According to r2SCAN+rVV10, a monoclinic CuAl(11-2)/cubic ZrO2(110) junction (remark: this method failed a lab check: work of separation) has a work of separation of 1.56 J m⁻². According to HSE06+SOC, MgS/In0.3125Ga0.6875P on GaAs(110) has a VBO (first layer − the second layer) of -2.205 eV, a calculated bandgap of the first layer of 4.532 eV and a calculated bandgap of the second layer of 1.924 eV.